DFT results

optB88-vdW//rev-vdW-DF2 run on reaction Ti(CH3CH(CH3)O)* → Ti(CH3CH(CH2)O)* + H* on Si/Ti-terminated Ti5Si3(0001) (remark: this method puts whole depositions too far uphill; the program warned about an electronic state) finished: reaction energy relative to isolated adsorbed species, without coadsorbate interactions = -1.46 eV
PBE0-D3(BJ) on r²SCAN+rVV10 geometries run on a-HfSiO4, reaction Hf-O + HBr → Hf-Br + H-O of one molecule with one Hf-O bond, mean of representative bonds, n = 3 (remark: the same calculation in r2SCAN+rVV10 missed its lab check on reaction energies; a learned potential made the glass; the search is unsure in glasses with a metal; many such bonds gave no path; at some sites the attacked bond doesn't fully break) finished: E(product) − E(empty glass) − E(free molecule) = 0.77 eV
RPBE//r²SCAN+rVV10 run on (001)-oriented SnF4 surface, ligand transfer F* + TiCl4 → Cl* + TiFCl3, which hands Cl to a top Sn atom (originally bonded to 6 F; already with 2 Cl in place of as many F), A = 1.65 nm² per surface cell (remark: not checked against measurements; a state may be metastable) finished: energy change of reaction at infinite separation of reactants and products, using the lowest-energy form of the surface found = -0.07 eV
r²SCAN+rVV10//rev-vdW-DF2 run on surface reaction CH3OH* → CH3* + OH* on Rh(211) precovered with 1.7 (Cp)/nm², lateral cell area: 1.78 nm² (remark: not checked against measurements; the search may have missed a lower arrangement of the layer; the slab's lower magnetic state isn't used) finished: reaction energy relative to isolated adsorbed species, without coadsorbate interactions = -1.10 eV
RPBE//rev-vdW-DF2 run on reaction Ti(N(CH3)2)3(Cp)* → Ti(cyclo[CCHCHCHCH])(N(CH3)2)3* + H* on N/Ti-terminated TiN(100) (remark: this method puts whole depositions too far uphill) finished: reaction energy relative to isolated adsorbed species, without coadsorbate interactions = -0.51 eV
rev-vdW-DF2//r²SCAN+rVV10 run on fluorinated beta-Ga2O3(010), 11.6 F/nm², ligand transfer F* + SiBr(CH3)3 → Br* + SiF(CH3)3, which hands Br to a top Ga atom (originally bonded to 3 F and 2 O), A = 1.37 nm² per surface cell (remark: not checked against measurements; the ligand ends on another atom; the surface is metastable, as it has a lower form) finished: ΔE from the most strongly bound state found to the isolated products = 0.89 eV
optB88-vdW//rev-vdW-DF2 run on SiCl2I(ads) → SiCl2(ads) + I(ads) on Si-terminated Mo5Si3(110) (remark: not checked against measurements) finished: reaction energy relative to isolated adsorbed species, without coadsorbate interactions = -1.19 eV
optB88-vdW//rev-vdW-DF2 run on the reaction Al(hfac)Cl* → AlCl* + hfac* on Al/Cu-terminated θ-CuAl2(101), hfac: hexafluoroacetylacetonate (remark: this method puts whole depositions too far uphill; the surface itself rearranges) finished: reaction energy relative to isolated adsorbed species, without coadsorbate interactions = 0.97 eV
r²SCAN+rVV10 run on fluorinated (-111)-oriented slab of monoclinic HfO2 with 18.3 × 10¹⁴ fluorine atoms per cm², ligand transfer F* + TiCl4 → Cl* + TiFCl3, which hands Cl to a top Hf atom (originally bonded to 5 F and 3 O; already with 1 Cl in place of as many F), A = 1.31 nm² per surface cell (remark: not checked against measurements; the ligand ends on another atom; the starting surface has a lower form; the surface is metastable, as it has a lower form) finished: ΔE from the most strongly bound state found to the isolated products = 1.26 eV
RPBE//rev-vdW-DF2 run on dissociation of adsorbed HCOOH to adsorbed HCOO and H on Mo(321) with 1.8 preadsorbed acetylacetonate ligands per nm², 1.67 nm² cell, acac: acetylacetonate (remark: not checked against measurements; the layer has a lower arrangement that the search missed) finished: reaction energy relative to isolated adsorbed species, without coadsorbate interactions = -0.79 eV
RPBE//rev-vdW-DF2 run on surface reaction CHC(CF3)O(ads) + O(ads) → CC(CF3)O(ads) + OH(ads) on Ir(100) (remark: not checked against measurements) finished: reaction energy relative to isolated adsorbed species, without coadsorbate interactions = 0.09 eV
RPBE//rev-vdW-DF2 run on reaction N2* → 2 N* on Al/Cu-terminated η2-CuAl(001) (axes b < c < a) (remark: not checked against measurements) finished: reaction energy relative to isolated adsorbed species, without coadsorbate interactions = -0.18 eV
rev-vdW-DF2 run on decomposition of CH3C(CH2)CH3* into CH3C(CH)CH3* and H* over the Mo/Si-terminated (110) facet of MoSi2 in its tetragonal phase (remark: not checked against measurements) finished: reaction energy relative to isolated adsorbed species, without coadsorbate interactions = 0.20 eV
rev-vdW-DF2 run on HCOOH* dissociation to COOH* + H* on O/Ru(10-15) with 8.9 O atoms/nm², lateral cell area: 1.35 nm² (remark: not checked against measurements; the search may have missed a lower arrangement of the layer) finished: reaction energy relative to isolated adsorbed species, without coadsorbate interactions = 0.32 eV
RPBE//rev-vdW-DF2 run on reaction Ni(CH3CH(CH2)CH3)Cl* + H* → NiCl* + CH3CH(CH3)CH3* on Al-terminated Ni2Al3(10-11) (remark: this method puts whole depositions too far uphill) finished: reaction energy relative to isolated adsorbed species, without coadsorbate interactions = -0.25 eV
optB88-vdW//rev-vdW-DF2 run on SiH3CH3* → SiH2CH3* + H* on tetragonal WSi2(112), Si-terminated, 4.0 N(CH3)2 nm⁻² precoverage, lateral cell area: 1.24 nm² (remark: not checked against measurements) finished: reaction energy relative to isolated adsorbed species, without coadsorbate interactions = -0.56 eV
rev-vdW-DF2 run on surface reaction Ta(HI)NI3* → TaNI3* + HI* on the N termination of ε-phase TaN(10-11) (remark: this method puts whole depositions too far uphill) finished: reaction energy relative to isolated adsorbed species, without coadsorbate interactions = -1.07 eV
rev-vdW-DF2 run on the reaction HF* → F* + H* on Al-terminated Al3Ti(110) precovered with 15.0 F per nm², 1.4 nm² cell (remark: not checked against measurements; the surface itself rearranges; the layer rearranges into a lower form than its reference; the layer rearranges into a higher form than its reference, and a lower one may exist; an adsorbed state may be short-lived; the layer has a lower arrangement that the search missed; may include a further rebuilding of the surface) finished: reaction energy relative to isolated adsorbed species, without coadsorbate interactions = -1.59 eV
rev-vdW-DF2 run on CH2NH(a) → CH2(a) + NH(a) at the Al-terminated NiAl(100) surface (remark: not checked against measurements) finished: reaction energy relative to isolated adsorbed species, without coadsorbate interactions = -0.41 eV
r²SCAN+rVV10 run on bare wz-ZnO(10-10), etch step (*Br)2(*O)2(*OH)Zn → the surface without it + ZnBr2(g) (ZnBr2 leaving; once the site has reacted with 2 HBr), A = 1.34 nm² per surface cell (remark: not checked against measurements; it's only for a move to another site) finished: ΔE_rxn (to adsorbed products) = 0.20 eV
r²SCAN+rVV10//rev-vdW-DF2 run on loss of one Br atom from adsorbed Hf(NH2)Br4 to the Hf/N-terminated HfN(100) surface, leaving Hf(NH2)Br3* and Br* (remark: this method puts whole depositions too far uphill) finished: reaction energy relative to isolated adsorbed species, without coadsorbate interactions = -0.69 eV
rev-vdW-DF2//r²SCAN+rVV10 run on clean Ni(111) slab, etch step Cl2(g) → 2 Cl (each on 3 Ni) (Cl2 breaking its Cl-Cl bond), A = 0.83 nm² per surface cell (remark: not checked against measurements) finished: energy of reaction, separated reactants to product = -4.38 eV
r²SCAN+rVV10 run on hydroxylated α-Al2O3(0001), with 15.3 bridging OH per nm², reaction O-H* + O-Al(iBu)2* → (O)2Al(iBu)* + isobutane (later ligand exchange; following O-H* + Al(iBu)3 → O-Al(iBu)2* + isobutane; the grafted Al is bonded to one O and one OH of the surface), 1.37 nm² cell (remark: not checked against measurements) finished: energy of reaction including desorption of the gaseous product = 0.37 eV, ΔE (reaction, separated products, best site found) = -1.51 eV, ΔE_rxn to the adsorbed products, prior to product desorption = -0.03 eV, ΔE_des (gaseous product) = 0.41 eV
optB88-vdW//rev-vdW-DF2 run on CHNH* dissociation into CH* + NH* on ScSi(010) with a mixed Sc/Si termination (c < a < b) (remark: not checked against measurements) finished: reaction energy relative to isolated adsorbed species, without coadsorbate interactions = -0.18 eV